Computed values

We ran ωB97M-V//r²SCAN+rVV10 on GeH4 adsorbed on bare α-quartz SiO2(0001), closed by siloxane bridges (coverage 0.70 per nm², intact) (remark: not checked against measurements) and found that its energy of adsorption, negative when adsorption is favorable is -0.20 eV.